NiRuTa$_2$Si$_2$(11-20) surface in #160, 10.2-Å-thick slab by optB86b-vdW -> work function 4.5 eV
RuYO$_3$(100) surface in #62, 8.7-Å-thick slab by GGA-PBEsol (remark: doubtful) -> work function 4.2 eV
CuRuO$_4$, (010) slab, t$_{film}$ ≈ 9 Å, surface ∥ parent {100}_tet, Se replacing the outermost O by r²SCAN -> work function 5.8 eV
CoMnSe$_2$ in #115, 2D sheet, 1-layer-thick film by MVS (remark: doubtful) -> work function 5.5 eV
La$_4$Ba(101) surface in #139, 7.3-Å-thick slab by HSEsol -> work function 2.7 eV
Zn$_2$TiMg(110) surface in #225, 4.5-Å-thick slab by mBEEF -> work function 3.9 eV
Mg2NiSi in P63/mmc, (10-10) surface, 3.5 Å film by HSE -> work function 2.6 eV
Fe$_3$As(10-10) surface in #194, 4.3-Å-thick slab by HSE03 (remark: doubtful) -> work function 4.3 eV
ordered SrMg$_{0.5}$Zn$_{0.5}$(110) surface in #123, 11.0-Å-thick slab by HSE -> work function 2.6 eV
ZnTe in Pmmn, (001) surface, 8.6 Å film by GGA-PBEsol -> work function 4.9 eV [lab value: ZnTe (cubic, F-43m): work function = 5.43 eV (300 K)]
TiMnSb in P4/nmm, (001) surface, 18.1 Å film by GGA-PBEsol -> work function 3.7 eV
ZrHfSe$_2$Te$_2$ in #6, 2D sheet, 1-layer-thick film by LDA (remark: doubtful) -> work function 5.1 eV
NiCu$_2$O$_3$(010) surface in #59, 18.7-Å-thick slab by GGA-PBEsol (remark: not the ground state) -> work function 4.8 eV
Zr$_4$Mg$_3$(0001) surface in #176, 12.4-Å-thick slab by r2SCAN+rVV10 -> work function 4.1 eV
Al$_4$Pt$_2$RhRu(110) surface in #99, 10.9-Å-thick slab by GGA-PBEsol -> work function 4.9 eV
Au3CuIn in P21/c, (110) surface, 8.7 Å film by GGA-PBEsol -> work function 4.8 eV
Au2Sb in P63/mmc, (0001) surface, 12.8 Å film by r²SCAN (remark: doubtful) -> work function 4.7 eV
ZnPdRhMg(110) surface in #216, 6.4-Å-thick slab by HSE (remark: doubtful) -> work function 4.4 eV
Hf$_2$SiAsTe$_2$ in #115, 2D sheet, 1-layer-thick film by r2SCAN+D3(BJ) -> work function 4.5 eV
Cu$_2$P(111) surface in #225, 12.5-Å-thick slab by GGA-PBEsol -> work function 4.7 eV
IrMn$_2$Si(110) surface in #216, 4.1-Å-thick slab by GGA-PBEsol -> work function 4.5 eV
V$_2$PtS$_6$, 2D sheet by r²SCAN -> work function 5.7 eV
AsSeCl, neutral Cl vacancy in a sheet, 36-atom cell by LDA (remark: doubtful) -> work function 4.8 eV
VO2 in I4/m, (100) surface, 15.0 Å film by SOGGA -> work function 5.5 eV [lab value: VO2 (P21/c): work function = 4.81 eV]
NiCoAs(010) surface in #62, 5.2-Å-thick slab by r²SCAN -> work function 4.6 eV
RhMnTiGe(110) surface in #216, 8.4-Å-thick slab by GGA-PBEsol -> work function 4.5 eV
MoRhCo2 in P3m1, (11-20) surface, 4.0 Å film by r2SCAN+rVV10 -> work function 4.4 eV
Cu$_2$Ni$_2$Ru(10-11) surface in #166, 6.6-Å-thick slab by HSE -> work function 4.6 eV
CaNi2P4 in Fddd, (010) surface, 9.2 Å film by r²SCAN -> work function 4.0 eV
InCuPd$_2$(11-20) surface in #156, 8.7-Å-thick slab by HISS -> work function 4.2 eV
Au3Cu2 in C2/m, (001) surface, 8.9 Å film by HSE (remark: doubtful: the k-mesh, or the interpolation on it, may be too coarse) -> work function 4.8 eV
AlCoTi(001) surface in #63, 4.0-Å-thick slab by HSE -> work function 4.1 eV